Calculated properties

| crystal | case | functional | remark | result |
|---|---|---|---|---|
| amorphous mixed oxide of indium, gallium and zinc in the atomic proportions 3:2:1 | In atom (bonded to 6 O at 2.08 to 2.31 Å), defect-free, quenched sample 5 | LAK on r2SCAN geometries | such values missed their lab check, which had only other elements; a learned potential made the glass | quadrupole coupling C_Q of ¹¹⁵In 229 MHz |
| amorphous indium-zinc oxide (1:2 In:Zn) | In atom (bonded to 5 O; 3.26 Å from the defect) at an O vacancy (charge +2; the missing O was bonded to 1 In and 3 Zn; nearest metals Zn at 1.6 Å, Zn at 2.2 Å, Zn at 2.2 Å, In at 3.2 Å and In at 3.3 Å) | r2SCAN | such values missed their lab check, which had only other elements; a learned potential made the glass; includes a lasting rearrangement of the glass | quadrupole coupling C_Q of ¹¹⁵In 307 MHz; field-gradient asymmetry η 0.35 |
| amorphous In-Zn oxide (In:Zn = 2:1) | In atom (bonded to 5 O; to 6 O without the defect; 2.46 Å from the defect) at an O vacancy holding one H (charge +1; as H on metal; the missing O was bonded to 3 In and 1 Zn; nearest metals In at 2.1 Å, In at 2.2 Å, In at 2.5 Å, Zn at 2.7 Å and In at 3.6 Å) | LAK on r2SCAN geometries | such values missed their lab check, which had only other elements; a learned potential made the glass; includes a lasting rearrangement of the glass; the sign means little, as η is near 1 | quadrupole coupling C_Q of ¹¹⁵In -200 MHz |
| amorphous In-Ga-Zn oxide (In:Ga:Zn = 3:1:1) | In atom (bonded to 5 O; to 6 O without the defect; 3.79 Å from the defect) at interstitial H (charge -1; as H on metal; nearest metals Zn at 1.7 Å, In at 1.8 Å, Zn at 2.8 Å, Ga at 3.1 Å and In at 3.2 Å) | r2SCAN | such values missed their lab check, which had only other elements; a learned potential made the glass; usually not the lowest form at this charge | quadrupole coupling C_Q of ¹¹⁵In 202 MHz; field-gradient asymmetry η 0.24 |
| amorphous mixed oxide of indium, gallium and zinc in the atomic proportions 5:1:3 | In atom (bonded to 5 O; to 6 O without the defect; 2.39 Å from the defect) at an O vacancy holding one H (charge -1; as H on metal; the missing O was bonded to 2 In and 2 Zn; nearest metals Zn at 1.7 Å, Zn at 2.0 Å, In at 2.3 Å, In at 2.4 Å and Ga at 3.5 Å) | r2SCAN | such values missed their lab check, which had only other elements; a learned potential made the glass; it may ionize in a larger cell; metals trap two of the electrons, and in HSE06 such forms are almost never as stable as charge +1; the sign means little, as η is near 1 | quadrupole coupling C_Q of ¹¹⁵In -170 MHz; field-gradient asymmetry η 0.93 |
| amorphous mixed oxide of indium, gallium and zinc in the atomic proportions 2:1:3 | In atom (bonded to 6 O at 2.09 to 2.39 Å), defect-free, quenched sample 5 | r2SCAN with semicore states | such values missed their lab check, which had only other elements; a learned potential made the glass | quadrupole coupling C_Q of ¹¹⁵In -194 MHz |
| amorphous In-Ga-Zn oxide (In:Ga:Zn = 4:1:1) | In atom (bonded to 6 O at 2.06 to 2.54 Å), defect-free, quenched sample 5 | LAK on r2SCAN geometries | such values missed their lab check, which had only other elements; a learned potential made the glass | quadrupole coupling C_Q of ¹¹⁵In -183 MHz |
| amorphous indium-zinc oxide (5:1 In:Zn) | In atom (with a share of the trapped electrons; neighbours O at 2.16, 2.26, 2.28 and 2.29 Å; nearest metal In at 2.86 Å; 1.73 Å from the defect) at an O vacancy with one H 2.1 Å away (charge -1; as H on metal; the missing O was bonded to 3 In; the metals nearest to the vacant site are In at 1.7 Å, In at 1.8 Å, In at 2.2 Å, In at 3.6 Å and In at 3.9 Å) | LAK on r2SCAN geometries | such values missed their lab check, which had only other elements; a learned potential made the glass; the structure isn't a minimum in HSE06; metals trap two of the electrons, and in HSE06 such forms are almost never as stable as charge +1; the sign means little, as η is near 1 | quadrupole coupling C_Q of ¹¹⁵In -175 MHz; field-gradient asymmetry η 0.79 |